tetragonal Zr-Nb compound Zr2Nb (space group I4/mmm, tetragonal), on the lattice of Ta2Nb
functional: r2SCAN
average distance from each atom to its closest neighbor: 2.814 Å
average nearest-neighbor distance at the 8-coordinate Zr site: 2.886 Å

6H-SiC (space group P63mc, hexagonal), +3% biaxial strain in the (11-20) plane, other dimensions held
functional: r2SCAN
average distance from each atom to its closest neighbor: 1.911 Å
minimum distance from Si to its nearest neighbors: 1.910 Å
distance from Si to its farthest first-shell neighbor: 1.947 Å

tetragonal Al4NAs2Sb (space group I-4, tetragonal), on the lattice of Ga4NAs2Sb
functional: r2SCAN
average distance from each atom to its closest neighbor: 2.186 Å
mean first-shell distance at the Al site: 1.975 Å

TeSe2 (space group C2/m), -4.5% biaxial strain in the (100) plane, other dimensions held
functional: rev-vdW-DF2
average distance from each atom to its closest neighbor: 2.537 Å
minimum distance from Se to its nearest neighbors: 2.408 Å
distance from Se to its farthest first-shell neighbor: 2.408 Å